When BiAu2Sr2 [P4/mbm] is calculated with r²SCAN+rVV10, the Fermi-level DOS projected onto Sr 4d orbitals (per eV per Sr atom) is 0.36, the Fermi-level DOS projected onto Au 5d orbitals (per eV per Au atom) is 0.044, the Fermi-level DOS projected onto Bi 6s orbitals (per eV per Bi atom) is 0.029 and the Fermi-level DOS projected onto Bi 6p orbitals (per eV per Bi atom) is 0.70.